indium zinc oxide (amorphous, 5 In per 1 Zn), O atom (neighbours In at 2.09 Å (which has 5 O), In at 2.21 Å (5 O), In at 2.25 Å (5 O), In at 2.29 Å (6 O); 2.47 Å from the defect) at an O vacancy with one H 3.4 Å away (charge -1; as H on metal; the missing O was bonded to 3 In and 1 Zn; the metals nearest to the vacant site are In at 1.7 Å, In at 2.0 Å, In at 2.4 Å, In at 2.5 Å and Zn at 3.7 Å) by HSE06 ΔSCF on r²SCAN geometries (remark: not checked against measurements; a learned potential made the glass; the structure isn't a minimum in HSE06; it may ionize in a larger cell; metals trap two of the electrons, and in HSE06 such forms are almost never as stable as charge +1; without the cell's charged background, about 0.2 eV higher per unit of positive charge) → O 1s XPS binding energy shift vs. the mean over O atoms in the defect-free film 0.12 eV
amorphous HfO2 on monolayer WS2, O atom (bonded to 3 Hf at 2.02 to 2.07 Å; 5.0 Å from the defect's centre; 4.8 Å into the amorphous HfO2 from the other interface) at an O vacancy (charge 0; 4.2 Å into the amorphous HfO2 from the interface) in a stack by PBEsol ΔSCF on HSE06+D3(BJ) geometries (remark: atoms' shifts narrowly missed their lab check; one small model of the interface) → O 1s core-level shift with respect to the mean binding energy in the interior of a-HfO$_{2}$ without the defect 0.26 eV, O 1s core-level shift in the initial-state approximation, relative to the average for atoms inside the amorphous HfO$_{2}$ in the absence of the defect 0.20 eV, O 1s CLS, screening part (ref. mean line inside defect-free a-HfO$_{2}$) 0.06 eV
bare Pt(111) surface, O atom (in C5MoO5; bonded to C; O-C 1.13 Å) of reacted Mo(CO)6 (split into C5MoO5 (on Pt) and CO (on Pt)), coverage 0.94 per nm² by PBEsol ΔSCF on r²SCAN+rVV10 geometries (remark: not checked against measurements; other products may be lower; a charge-transfer final state, so the main line may lie higher) → core-level shift (CLS) of O 1s, after addition of the surface's pre-adsorption work function, with respect to O bound to C in the free hexacarbonylmolybdenum(0) molecule -1.34 eV
amorphous oxide with a metal composition of In:Ga:Zn = 2:1:1, random atom, defect-free by r²SCAN ΔSCF (remark: not checked against measurements; a learned potential made the glass) → O 1s ⟨ΔE$_{b}$⟩ over 64 sites (zero at the mean O binding energy of the film without defects) 0.00 eV, O 1s core-level shift (CLS) from the mean O 1s BE of the defect-free film, minimum across 64 sites -0.74 eV, O 1s binding energy minus its mean over O atoms in the defect-free film, highest of 64 sites 1.00 eV, 1-sigma scatter of the oxygen 1s core-electron binding energy shift (ΔCEBE) across 64 sites 0.37 eV
gallium zinc oxide (amorphous, 1 Ga per 2 Zn), O atom (neighbours Ga at 1.84 Å (which has 4 O), Zn at 1.88 Å (4 O), Zn at 1.90 Å (4 O)), defect-free, quenched sample 5 by HSE06 ΔSCF on r²SCAN geometries (remark: not checked against measurements; a learned potential made the glass) → O 1s XPS binding energy shift vs. the mean over O atoms in the defect-free film 0.08 eV
indium zinc oxide (amorphous, 1 In per 3 Zn), O atom (of a hydroxyl; neighbours Zn at 2.12 Å (which has 4 O), In at 2.21 Å (6 O), In at 2.27 Å (4 O); H at 0.969 Å; 0.97 Å from the defect) at an O vacancy holding two H (charge +2; as one H on metal and a hydroxyl; the missing O was bonded to 1 In and 3 Zn; nearest metals In at 1.9 Å, Zn at 2.2 Å, Zn at 2.2 Å, Zn at 2.3 Å and In at 3.3 Å) by HSE06 ΔSCF on r²SCAN geometries (remark: a learned potential made the glass; without the cell's charged background, about 0.2 eV higher per unit of positive charge) → O 1s XPS binding energy shift vs. the mean over O atoms in the defect-free film 2.04 eV
amorphous ZrO2 on amorphous Al2O3, O atom (bonded to 3 Al at 1.75 to 1.96 Å; 4.3 Å from the defect's centre; 4.7 Å into the amorphous Al2O3 from the interface) at an O vacancy (charge +2; 3.0 Å into the amorphous Al2O3 from the interface) in a stack by HSE06 ΔSCF (remark: atoms' shifts narrowly missed their lab check; one small model of the interface; includes a wider rearrangement of the stack) → O 1s core-level shift relative to the same atom in the defect-free structure 1.52 eV
Si$_{2}$N$_{2}$O-on-silicon system with (001) substrate orientation, O atom (bonded to 2 Si at 1.60 to 1.62 Å with an angle of 116°; 2.6 Å from the defect's centre; 4.1 Å into the amorphous Si2N2O from the other interface) at a Si dangling bond (backed by two N and one O) with added OH (charge 0; 3.9 Å into the amorphous Si2N2O from the interface) in a stack by PBEsol ΔSCF on HSE06 geometries (remark: atoms' shifts narrowly missed their lab check; one small model of the interface) → O 1s core-level shift relative to the same atom in the defect-free structure 0.40 eV, initial-state term of ΔE$_{B}$(O 1s) relative to the same atom in the defect-free model 0.41 eV, final-state relaxation contribution to the O 1s BE shift vs. the same atom with no defect -0.01 eV
amorphous oxide with a metal composition of In:Ga:Zn = 2:1:2, O atom (of a hydroxyl; neighbours In at 2.10 Å (which has 5 O), In at 2.20 Å (6 O); H at 1.008 Å; 1.01 Å from the defect) at interstitial H (charge +1; as a hydroxyl; nearest metals Zn at 2.5 Å, In at 2.6 Å, In at 2.7 Å, Zn at 2.9 Å and In at 3.1 Å) by LAK ΔSCF on r²SCAN geometries (remark: a learned potential made the glass; without the cell's charged background, about 0.2 eV higher per unit of positive charge) → O 1s XPS binding energy shift vs. the mean over O atoms in the defect-free film 1.13 eV
TiN(111) with a complete NH monolayer at the would-be N positions, O atom (bonded to H, and to Ti of the surface) of intact adsorbed OH, coverage 1.08 per nm² by PBEsol ΔSCF on r²SCAN+rVV10 geometries (remark: not checked against measurements; an idealized termination; a bond of the surface opens) → XPS chemical shift of O 1s vs. O bonded to 2 H in H$_{2}$O(g) (adsorbate-free surface work function added) -5.02 eV
amorphous SiO$_{2}$ with a monoclinic HfO$_{2}$(001) overlayer, O atom (bonded to 2 Si at 1.61 to 1.63 Å with an angle of 149°; 3.4 Å from the defect's centre; 1.4 Å into the amorphous SiO2 from the interface) at an O vacancy (charge 0; 4.6 Å into the amorphous SiO2 from the interface) in a stack by r²SCAN ΔSCF on HSE06 geometries (remark: atoms' shifts narrowly missed their lab check; one small model of the interface) → O 1s core-level shift relative to the same atom in the defect-free structure 0.01 eV
all-amorphous Al$_{2}$O$_{3}$-on-InGaZn$_{4}$O$_{7}$ stack, O atom (bonded to 2 Zn at 1.89 to 1.96 Å and 1 In at 2.01 Å; 4.7 Å from the defect's centre; 6.3 Å into the amorphous InGaZn4O7 from the interface) at N on O's site with added H (charge 0; 6.8 Å into the amorphous InGaZn4O7 from the interface) in a stack by PBEsol ΔSCF on HSE06 geometries (remark: atoms' shifts narrowly missed their lab check; one small model of the interface; includes a wider rearrangement of the stack) → O 1s core-level shift with respect to the mean binding energy in the interior of a-InGaZn$_{4}$O$_{7}$ without the defect -0.49 eV, O 1s core-level shift in the initial-state approximation, relative to the average for atoms inside the amorphous InGaZn$_{4}$O$_{7}$ in the absence of the defect -0.61 eV, O 1s CLS, screening part (ref. mean line inside defect-free a-InGaZn$_{4}$O$_{7}$) 0.12 eV